With GGA-PBEsol, we obtain for a Bi atom occupying a Te lattice site (Bi(Te)) in Mg3CTe [Pm-3m] (substitution level 1/8) a theoretical widest gap near the Fermi level of 0.601 eV and a theoretical gap between filled and empty levels of 0.000 eV.

With GGA-PBE, we obtain for Ti2FeS2Se2 (001) [C2/m] (5.2 Å slab) (remark: doubtful) a density of states within about 0.2 eV of the Fermi level of 0.662 states/eV per atom.

With GGA-PBE, we obtain for a (100) film of SiO2 (about 8 Å thick, with Se for the outermost O) a theoretical band gap of 0.00 eV.

Calculations on ZnIn2Se4 [Aem2] with PET-MAD-S 1.6+D3(BJ) (machine-learned potential) yield a bulk modulus of 37 GPa.